According to ωB97M(2) with measured sublimation enthalpies, the reaction Pt(CH3)3Cp(g) + 8 H2O(g) → Pt(s) + 8 CO(g) + 15 H2(g) (remark: the same calculation in ωB97M-V missed its lab check) has a reaction enthalpy ΔH at T = 298 K of 8.74 eV.
According to LC-ωPBE-D3(BJ)/SMD//B3LYP-D4, the aqueous oxidation of the Ge-Si bond of Ge(SiH3)2(OH)-SiH3 (a cluster model of SiGe) by H2SO5 (3 further explicit waters, etchant at 1 mol/L, its parts already together, one-step oxidation) (remark: this method missed its lab check; ωB97M-V's barriers for Ge and SiGe are far above those from measured etch rates) has a largest free energy barrier at 25 °C measured from the reactants or any preceding minimum of 93.5 kJ/mol and a base-10 logarithm of the per-bond Eyring rate in s⁻¹ at 25 °C and a pre-associated etchant concentration of 1 mol L⁻¹ of -3.6.
According to r2SCAN with half a core hole, an O atom (neighbours In at 2.10 Å (which has 4 O), In at 2.17 Å (4 O), In at 2.18 Å (6 O), In at 2.25 Å (7 O); 2.7 Å from the defect) at an O vacancy (charge 0; the missing O was bonded to 4 In; nearest metals In at 1.7 Å, In at 2.2 Å, In at 2.4 Å, In at 2.8 Å and In at 3.3 Å) in amorphous ternary oxide containing indium and gallium in a mole ratio of 3 to 1 (1 eV broadening, energy scale calibrated to ZnO's measured peak) (remark: such values missed their lab check; a learned potential made the glass; it may ionize in a larger cell) has an oxygen K-edge XAS onset (0.25 Mb cross-section threshold) of 530.78 eV, an absorption-weighted mean photon energy ⟨E⟩ at the O K edge from 528 to 548 eV of 538.29 eV, an O K-edge XANES peak energy (peak 1 of 3) of 533.6 eV, an absorption peak position E_peak at the O K edge (peak 2 of 3) of 537.8 eV and an energy of the 3rd of 3 peaks in the O K-edge XAS spectrum of 541.9 eV.
At the optB88-vdW//rev-vdW-DF2 level, the reaction N2H4* → 2 NH2* on Ru(10-15) precovered with 2.2 tmm per nm² (1.35 nm² cell, tmm: trimethylenemethane) (remark: the same calculation in rev-vdW-DF2 missed its lab check on clean surfaces' barriers; the layer has a lower arrangement that the search missed; counts from the reactant's rearranged layer; the search may have missed a lower arrangement of the layer) shows an activation barrier for the back reaction starting from separately adsorbed products of 3.01 eV and an ETS(covered) − ETS(clean), both relative to the gas phase of 0.37 eV.
At the harmonic transition-state theory on r2SCAN+rVV10//rev-vdW-DF2 level, the reaction CH3OH* → CH3O* + H* on Ir(211) precovered with 12.8 F per nm² (1.09 nm² cell) (remark: the same calculation in rev-vdW-DF2 missed its lab check on clean surfaces' barriers; the barrier may be far too high, as the path may not begin at the reactant's lowest pose; any barrier to entering the layer is left out) shows a log10(sr) at 300 °C, with sr the reactive sticking coefficient without blocking by the layer of -4.1.
At the r2SCAN + defect scattering theory level, the O–vacancy complex (O(i)–Va(Al)) in Al3Ni in Pnma (vacancy on the 8d Al site) (remark: not checked against measurements; only metastable, as the same atoms are lower as a pair; another form has nearly the same energy) shows an orientationally averaged specific residual resistivity (dilute limit) of 37.6 μΩ cm per at.%, a Δρ0,a/c in the dilute limit of 42.1 μΩ cm per at.%, a dilute-limit defect resistivity per at.% for current along b of 32.0 μΩ cm per at.% and a Δρ0,c per at.% in the dilute limit of 38.7 μΩ cm per at.%.
At the HSE06-D3//r2SCAN+rVV10 level, MoO2Cl2 on Si(100)-(2×1) with each dimer atom capped by a single Br (coverage 0.85 per nm², intact) (remark: not checked against measurements; at best metastable, as a reacted form is lower in r2SCAN+rVV10) shows an E_slab+ads − E_slab − E_ads,free of -0.46 eV.
According to r2SCAN, a Fe interstitial defect (Fe(i)) in GaAl3P4 in P-43m (an ordered alloy) (remark: a lower state may be missing) has a number of singly occupied orbitals in the +3 charge state of 5, a number of singly occupied orbitals in the +2 charge state of 4, a number of singly occupied orbitals in the +1 charge state of 3, a number of singly occupied orbitals in the 0 charge state of 2, an on-site magnetic moment of Fe in the +3 charge state, integrated over the PAW sphere of 3.31 Bohr magnetons and an on-site magnetic moment of Fe in the +2 charge state, integrated over the PAW sphere of 3.10 Bohr magnetons.
At the r2SCAN+rVV10 level, SnS2 under PtSSe (S-Pt-Se from the bottom), AbC BaC-stacked bilayer (sites lettered from the bottom, anions in capitals, strained to a common lattice) (remark: not checked against measurements) shows an E_VBM relative to the top-surface vacuum level, at k = Γ + 0.31(K − Γ) of -5.718 eV, a contribution of layer 1 from the bottom to the valence band maximum of 12 %, a contribution of layer 2 from the bottom to the valence band maximum of 88 %, a M-point conduction-band minimum (CBM) measured from the upper-surface vacuum level of -4.635 eV, a layer-resolved CBM weight (layer 1, numbered bottom to top) of 97 % and a layer-resolved CBM weight (layer 2, numbered bottom to top) of 3 %.
At the HSE06 level, the B–Ge complex (B(Si)–Ge(Si)) in 4H-SiC (4H polytype, charge 0, spin 1/2, on the hexagonal site of Si and the hexagonal site of Si, about C1 symmetry, nucleus: C with 4 Si at 1.88 to 1.89 Å, 2.96 Å from the atom with the most spin) shows a smallest-magnitude principal value of the ¹³C hyperfine tensor of 8.48 MHz, a ¹³C hyperfine tensor eigenvalue with the second-largest absolute value of 8.73 MHz, a largest-magnitude principal value of the ¹³C hyperfine tensor of 22.7 MHz and a part of the ¹³C hyperfine constant a_iso due to core-electron spin polarization of -4.91 MHz.
According to HSE06, a germanium vacancy close to the interface between SiO2 and Si0.75Ge0.25(110) strained to the Si lattice constant (6.8 Å into the Si0.75Ge0.25 from interface 1, at a site bonded to 1 Ge + 3 Si) (remark: one site in one model; a nearby site is lower; a lower state of another sort isn't counted; not converged with the cell's size; this method missed its lab check) has a defect effective U parameter centered on charge state 0 of 0.80 eV.
According to r2SCAN, the Mn–Be complex (Mn(Ga)–Be(i)) in GaN (in its lowest form at each charge) (remark: not checked against measurements) has a lowest diagonal component of the elastic dipole tensor in its principal axes, for charge state +1 and a Fermi level at the valence band edge (positive if it swells the crystal) of 8.5 eV, a middle principal elastic dipole moment at charge +1, Fermi level at VBM (sign convention: positive expands the crystal) of 10.5 eV and a largest eigenvalue of the defect force-dipole tensor at charge +1, with the Fermi level at the valence band edge (positive when the defect expands the lattice) of 13.8 eV.